First-principles data

Compound & Space group & Functional & DOS(E$_{F}$) (with SOC) [per eV per atom] \\
\hline
triclinic HgAgBr$_{6}$ & P$\bar{1}$, No. 2 & r²SCAN+rVV10 & 0.31 \\
trigonal SnGaBa & P3m1, No. 156 & DFT-r2SCAN & 0.43 \\